- Bi1 Cs4 Cu2 Sb1 [Amm2], zinc dopant on a copper site, 1 of 8 replaced: r2SCAN net μ_spin per cell 1 μB, largest local magnetic moment (spin contribution) 0.090 μB
- La3 O9 Sc1 Y2 [Cm], titanium dopant on an yttrium site (site 2 of 2), 1 of 4 replaced: PBEsol (remark: doubtful: the moment doesn't fit the electron count, so bands are partly filled on this k-mesh) net μ_spin per cell 0.855 μB, largest local magnetic moment (spin contribution) 0.171 μB
- Bi2 Ge3 O9 [P6₃/m], iron dopant on a germanium site, 1 of 6 replaced: r2SCAN+rVV10 net μ_spin per cell 4 μB, largest local magnetic moment (spin contribution) 3.052 μB
- Mo1 Ni2 W1 [P4/mmm], iron dopant on a tungsten site, 1 of 8 replaced: r2SCAN+rVV10 (remark: doubtful) net μ_spin per cell 5.458 μB
- Ga5AlP6 [P-4m2], Si substituting for Ga (site 3 of 3), 1 in 20: AK13 (remark: doubtful) net μ_spin per cell 0.496 μB, largest local magnetic moment (spin contribution) 0.070 μB
- Be1 Hg2 Te3 [P3m1], neutral mercury vacancy (site 1 of 4), 36-site supercell: PBEsol+D3(BJ) (remark: doubtful) net μ_spin per cell 0.000 μB
- chlorothiodithiazyl chloride, arsenic dopant on a sulfur site (site 3 of 3) in a sheet, 1 of 15 replaced: r2SCAN net μ_spin per cell 1 μB, largest local magnetic moment (spin contribution) 0.148 μB
- In2BP3 [I-4m2], Zn substituting for In, 1 in 10: HSE06 (remark: doubtful) net μ_spin per cell 0.250 μB, largest local magnetic moment (spin contribution) 0.037 μB
- SrTiF6 [Fm-3m], V substituting for Ti, 1 in 4: LDA+U net μ_spin per cell 1.001 μB, largest local magnetic moment (spin contribution) 1.060 μB
- Al1 B6 N7 [C2], neutral nitrogen vacancy (site 3 of 4), 56-site supercell: r2SCAN+D3(BJ) net μ_spin per cell 1 μB, largest local magnetic moment (spin contribution) 0.100 μB
- C15 NbCo2 [Fd-3m], Li substituting for Nb, 1 in 8: PBEsol (remark: doubtful) net μ_spin per cell 1.888 μB, largest local magnetic moment (spin contribution) 0.122 μB
- Mg2 S1 Se5 Zn4 [P3m1], aluminum dopant on a zinc site (site 4 of 4), x_Al = 25%: SOGGA (remark: doubtful) net μ_spin per cell 0.163 μB, largest local magnetic moment (spin contribution) 0.022 μB